## BaPdSn [P213]
DFT (PBE) results
formation energy: -0.74 eV/atom

## AgNO3 [R-3c]
r²SCAN+rVV10 results
formation energy: -0.33 eV/atom
measured: AgNO3 (Pbca): formation enthalpy -124.39 kJ/mol (298.15 K)

## SrPd9Sb2P3 [P4mm]
DFT (r2SCAN) results
formation energy: -0.57 eV/atom

## RbGeI3 [P212121]
r²SCAN+rVV10 results
formation energy: -0.89 eV/atom

## SrSnSeS [P4mm]
r²SCAN+rVV10 results
formation energy: -1.46 eV/atom

## PbReO4Cl [P3m1]
DFT (r2SCAN) results
formation energy: -1.64 eV/atom

## Bi4Re2O13 [P-1]
r²SCAN+rVV10 results
formation energy: -1.58 eV/atom

## KSbP2S6 [P21]
r²SCAN+rVV10 results
formation energy: -0.58 eV/atom